DFT results

When a freestanding sheet of HfNbSe2Te2 is calculated with DFT (PBEsol) (remark: doubtful), the work function φ is 4.6 eV. We ran PET-MAD-S 1.6 (machine-learned potential) on Sn3Si5 [No. 156] and found that its formation energy from the elements is 0.2 eV/atom. When a freestanding sheet of BiSbS3 is calculated with r2SCAN meta-GGA, the ionization energy is 6.1 eV. When CdZnSSe [No. 160] (under biaxial strain of -1% in the (0001) plane) is calculated with DFT (PBEsol), the E_strained − E_unstrained is 1.502 meV per atom and the avg. in-plane stress (+ = tension) is -1.038 GPa. When Sn3Si3C4Ge2 [No. 156] is calculated with rev-vdW-DF2 (remark: doubtful: the average over energy may be far from the value at the Fermi level itself, and can even change the other way), the density of states within about 0.4 eV of the Fermi energy is 0.160 states/eV per atom. We ran DFT-LDA on RuNi [No. 166] (under biaxial strain of +1.6% in the (0001) plane) (remark: doubtful) and found that its avg. in-plane stress (+ = tension) is 9.507 GPa. We ran PBE0@PBE on a sheet of InS (+1.5% biaxial strain in its plane) and found that its computed band-gap energy is 3.2 eV. We ran DFT (PBE) on PtAu3Bi2Sn2 [No. 156] (under 2 GPa pressure) and found that its electronic density of states at the Fermi level N(E_F) is 0.432 states/eV per atom.